First-principles data

Within binary-encounter-Bethe (BEB) theory on G0W0 levels//ωB97X-D3(BJ), gaseous ZnF (name: zinc monofluoride) (remark: not checked against measurements) is found to have a total electron impact ionisation cross-section at 10 eV of 0.0538 Å², a total electron impact ionisation cross-section at 12 eV of 0.224 Å², a total electron impact ionisation cross-section at 15 eV of 0.624 Å², a total electron impact ionisation cross-section at 20 eV of 1.43 Å², a total electron impact ionisation cross-section at 30 eV of 2.70 Å² and a total electron impact ionisation cross-section at 50 eV of 3.92 Å².